Calculated properties

Q: What does RPBE give for an isolated B adatom on Cu(111) (remark: the same calculation in r2SCAN+rVV10 missed its lab check on barriers)?
A: The lowest hopping diffusion barrier is 0.092 eV.

Task: estimate the DFT (PBEsol) result for an isolated Mo adatom on Ru(0001) with 0.25 ML of Mo substituted into the surface layer (remark: not checked against measurements; the added element's arrangement is assumed).
Answer: lowest hopping diffusion barrier 0.980 eV